Relaxed structures from a DFT study of Cu on Zn's site in Zn4SeS3 (P-43m)

They can include metastable forms and reference structures, such as a clean host or a free molecule. Learned potentials proposed many of the starting structures, and made any amorphous part.

A periodic cell (CuS18Se6Zn23, charge +1, net moment 2 μB), relaxed in DD-RSH-CAM with forces of up to 0.12 eV/Å left:
48
Lattice="-5.4591 -5.4591 5.4591 -5.4591 5.4591 5.4591 -5.4591 0 -10.9182" pbc="T T T"
Zn -6.881 -1.418 -9.459
Zn -6.908 1.356 -6.799
S -8.174 -2.784 -5.491
Se -10.927 -0.03 -5.444
Se -5.466 -0.026 -5.432
S -8.203 2.722 -5.43
Cu -9.465 -3.931 -3.992
Zn -6.864 -1.432 -4.042
Zn -9.532 1.371 -4.05
S -10.982 -2.781 -2.704
S -8.202 -0.037 -2.727
S -2.727 -0.01 -2.706
S -10.905 2.726 -2.725
S -5.48 2.724 -2.722
Zn -6.869 -4.052 -1.402
Zn -14.936 -1.414 -1.397
Zn -9.518 -1.435 -1.392
Zn -4.069 -1.407 -1.377
Zn -12.282 1.363 -1.431
Zn -6.878 1.385 -1.399
Zn -9.524 4.061 -1.389
S -8.195 -2.746 0.012
Se -10.911 -0.023 -0.005
Se -5.476 -0.005 0.01
Se -0.032 -0.017 -0.01
S -8.194 2.731 0.001
Zn -9.537 -4.064 1.417
Zn -12.316 -1.402 1.4
Zn -6.874 -1.404 1.409
Zn -9.52 1.394 1.396
Zn -4.086 1.387 1.418
Zn -6.865 4.054 1.403
S -5.463 -2.746 2.733
S -13.702 0.023 2.679
S -8.195 -0.001 2.739
S -2.748 -0.015 2.75
S -10.912 2.723 2.743
S -5.471 2.738 2.756
Zn -6.899 -4.006 4.048
Zn -9.537 -1.399 4.056
Zn -4.082 -1.42 4.066
Zn -6.862 1.381 4.08
S -8.22 -2.739 5.473
Se -10.94 -0.003 5.454
S -8.18 2.729 5.476
Zn -6.887 -1.412 6.854
Zn -9.531 1.391 6.85
S -8.198 -0.007 8.189

A periodic cell (CuS18Se6Zn23, charge +2, net moment 1 μB), relaxed in DD-RSH-CAM:
48
Lattice="-5.4591 -5.4591 5.4591 -5.4591 5.4591 5.4591 -5.4591 0 -10.9182" pbc="T T T"
Zn -6.944 -1.337 -9.366
Zn -6.961 1.279 -6.855
S -8.064 -2.639 -5.592
Se -5.41 0.042 -5.492
S -8.186 2.727 -5.469
Se -11.062 -4.745 -4.749
Cu -8.762 -4.251 -4.254
Zn -6.763 -1.364 -4.083
Zn -9.548 1.378 -4.1
S -11.143 -3.153 -3.158
S -8.153 0.021 -2.803
S -10.866 2.784 -2.802
S -13.655 0.036 -2.709
S -2.68 -0.008 -2.651
S -5.424 2.681 -2.743
Zn -12.214 1.436 -1.503
Zn -6.782 -4.042 -1.389
Zn -4.058 -1.403 -1.381
Zn -6.847 1.42 -1.404
Zn -9.519 4.023 -1.366
Zn -9.2 -1.192 -1.205
Se -10.926 -0.028 -0.059
S -8.158 -2.782 0.013
Se -5.519 -0.048 -0.014
S -8.178 2.726 0.008
Zn -9.469 -4.102 1.443
Zn -12.226 -1.49 1.387
Zn -6.862 -1.424 1.444
Zn -9.506 1.388 1.385
Zn -4.197 1.383 1.387
Zn -6.871 4.098 1.391
S -8.193 0.007 2.728
S -10.891 2.729 2.704
S -5.495 -2.787 2.761
S -13.505 -0.128 2.803
S -2.92 -0.013 2.777
S -5.532 2.748 2.773
Zn -3.853 3.835 3.819
Zn -9.591 -1.339 4.002
Zn -6.971 -3.937 4.111
Zn -4.197 -1.431 4.088
Zn -6.907 1.391 4.108
S -8.381 -2.701 5.446
Se -10.9 0.026 5.486
Se -5.528 -0.026 5.501
S -8.14 2.806 5.506
Zn -7.017 -1.407 6.773
Zn -9.513 1.448 6.84
